First-principles data

Formula; Space group; System; Method; Remark; Result
m-HfO₂(010) with TiN(001) top and bottom electrodes; -; "Ti atom (bonded to 5 N at 2.01 to 2.24 Å and 1 O at 2.19 Å; in the electrode's outer plane) in a stack"; r²SCAN; "one small model of the interface; the stack has a lower, rebuilt form"; ground-state net Bader charge on the titanium atom 1.87 e
adsorbate-free Ru (0001) facet; -; Ti atom (bonded to 4 N, and to Ru of the surface) of intact adsorbed Ti(NMe2)4, areal coverage of 0.99 per square nanometer; r²SCAN on r²SCAN+rVV10 geometries; -; "net Bader charge of the titanium atom in the ground state 1.89 e; net Bader charge of the core-ionized titanium atom, core-hole charge included 1.53 e; screening electrons gained by the adsorbate with the core hole (Bader count, which overstates charge transfer) 1.08"
bare TiSi₂ (001) substrate (C54 phase); -; "surface Ti atom (bonded to 4 Si, and to 2 O and Ru of the adsorbate; level with the adsorbate-free surface's top heavy atom) beside reacted RuO4 (split into O3Ru (on Si and Ti) and O (on Si and Ti)), areal coverage of 0.64 per square nanometer"; r²SCAN on r²SCAN+rVV10 geometries; "the thin slab distorts; the surface is metastable, as it has a lower form; other products may be lower"; "net Bader charge of the titanium atom in the ground state 1.51 e; net Bader charge of the core-ionized titanium atom, core-hole charge included 1.10 e"
chlorinated rutile TiO2(110), with 2.6 terminal Cl and 2.6 bridging Cl per nm²; -; "surface Ti atom (bonded to 4 O and 2 Cl; 2.6 Å below the surface's top heavy atom)"; r²SCAN on r²SCAN+rVV10 geometries; -; net Bader charge of the titanium atom in the ground state 2.25 e
bare TiN(100) surface; -; "surface Ti atom (bonded to 5 N, and to F of the adsorbate; 0.1 Å below the adsorbate-free surface's top heavy atom) beside reacted hexafluorobutadiene (split into C4F5 (on Ti) and F (on Ti)), areal coverage of 0.86 per square nanometer"; r²SCAN on r²SCAN+rVV10 geometries; other products may be lower; "net Bader charge of the titanium atom in the ground state 1.88 e; net Bader charge of the core-ionized titanium atom, core-hole charge included 1.50 e"
bare RuAl(110) surface; -; "Ti atom (in Br3Ti; bonded to 3 Br, and to Ru and 2 Al of the surface) of reacted TiBr4 (split into Br3Ti (on Al and Ru) and Br (on Ru)), areal coverage of 1.00 per square nanometer"; r²SCAN on r²SCAN+rVV10 geometries; other products may be lower; "net Bader charge of the titanium atom in the ground state 1.50 e; net Bader charge of the core-ionized titanium atom, core-hole charge included 1.15 e; screening electrons gained by the adsorbate with the core hole (Bader count, which overstates charge transfer) 1.20"
hexagonal Co; P6₃/mmc, No. 194; decohesion at a (0001) layer of titanium atoms substituting for cobalt, 4.78 Ti atoms/nm² (1 per 4 primitive surface cells), charge-neutral supercell, cleaved between atomic layers 1.98 Å apart, Ti on the relaxed cleavage surface; PBEsol; -; "net Bader charge of titanium 1.14 e; minimum Ti-Co distance 2.474 Å; Ti height above the topmost host atom 0.29 Å; atomic magnetic moment of titanium 0.63 Bohr magnetons"
antiferrodistortive SrTiO₃; -; hydrogen–vacancy defect pair (Hᵢ–v(Ti)), charge -3, atom: Ti with 6 O at 1.78 to 2.06 Å, 3.9 Å from the defect; r²SCAN; -; "net Bader charge on Ti in the ground state 2.24 e; change in Ti Bader charge relative to the perfect crystal -0.05 e"
TiN(111)/o-Hf₀.₅Zr₀.₅O₂/TiN(111) heterostructure with extra O at an areal density of 5.6 nm⁻²; -; "Ti atom (bonded to 3 N at 2.06 to 2.13 Å, 1 C at 2.08 Å and 2 O at 2.14 to 2.23 Å; bonded to the added C; in the electrode's outer plane that the polarization points towards) at C on O's site (1.4 Å outside the electrode's outer plane that the polarization points towards) in a stack"; r²SCAN; "one small model of the interface; the oxide has a head-to-head domain wall"; ground-state net Bader charge on the titanium atom 1.77 e
amorphous HfO2 and amorphous SiO2 between TiN(001) electrodes with 1.7 more O per nm²; -; "Ti atom (bonded to 1 C at 1.87 Å and 5 N at 2.11 to 2.35 Å; bonded to the added C; in the electrode's outer plane against the amorphous HfO2) at C on O's site (2.1 Å into the amorphous HfO2 from the electrode's outer plane) in a stack"; r²SCAN; "one small model of the interface; includes a wider rearrangement of the stack"; ground-state net Bader charge on the titanium atom 1.88 e
single Ti atom on free-standing graphene with an N-doped divacancy (4 rim C atoms replaced by N); -; relaxed adsorption geometry; r²SCAN+rVV10; -; "Ti Bader charge 1.69 e; shortest Ti-N distance 1.97 Å"
monoclinic HfO₂; -; hydrogen–titanium defect pair (Hᵢ–Ti(Hf)), charge +1, atom: Ti with 7 O at 1.86 to 2.33 Å and 1 H at 2.30 Å, part of the defect; r²SCAN; -; net Bader charge on Ti in the ground state 2.30 e